First-principles data

Compound	Case	Method	Bader charge on the reacting Y atom in the transition state [e]	Bader charge on the reacting O atom in the transition state [e]	Bader charge on the reacting P atom in the transition state [e]	Bader charge on the reacting Cl atom in the transition state [e]
clean Y2O3(111) surface of the bixbyite phase	ligand transfer O* + PCl3 → O-PCl2* + Cl*, which hands Cl to a top Y atom (originally bonded to 5 O), surface area of 1.94 nm² per cell	r2SCAN+rVV10	2.20	-1.52	1.53	-0.58